Computed values

## gas-phase reaction [YMe3]2 → 2 YMe3
ωB97M-V//PBE0-D3(BJ) results
remark: not checked against measurements
Gibbs free energy change of the reaction at 700 K and 1 bar: 76 kJ mol⁻¹